Relaxed structures from a DFT study of the gas-phase oxidative addition RhCp(CO) + HBr → RhHCpBr(CO)

They can include metastable forms and fragments. Learned potentials proposed many of the starting structures.

A free molecule (1 Br, 6 C, 6 H, 1 O and 1 Rh atoms, singlet), relaxed in ωB97X-D3(BJ):
15
pbc="F F F"
Rh 0.765 0.17 0.376
Br 1.464 -0.332 2.669
C -0.196 -1.073 -1.188
H 0.397 -1.667 -1.882
C -0.654 -1.488 0.091
H -0.498 -2.463 0.549
C -1.418 -0.398 0.664
H -1.884 -0.409 1.648
C -1.384 0.683 -0.229
H -1.846 1.659 -0.079
C -0.572 0.294 -1.363
H -0.372 0.903 -2.244
C 1.724 1.775 0.457
O 2.323 2.739 0.516
H 2.148 -0.395 0.016

The reactants' complex (1 Br, 6 C, 6 H, 1 O and 1 Rh atoms, singlet), relaxed in ωB97X-D3(BJ):
15
pbc="F F F"
Rh -0.47 0.514 -0.426
C -0.024 -1.707 -0.227
H -0.507 -2.471 -0.834
C 1.199 -1.068 -0.49
H 1.846 -1.244 -1.349
C 1.48 -0.146 0.595
H 2.374 0.472 0.676
C 0.439 -0.223 1.536
H 0.366 0.317 2.479
C -0.56 -1.103 0.974
H -1.486 -1.4 1.467
C -2.221 1.065 -0.496
O -3.317 1.414 -0.541
Br 0.265 2.222 -2.08
H 0.615 3.357 -1.284
